DFT results

crystal	theory	interlayer binding energy [meV/Å^2]	d$_{int}$ [Å]	interface dipole potential step [eV]
2D heterostructure MoSe$_2$/BiClTe	r²SCAN+rVV10	13.8	3.66	0.0159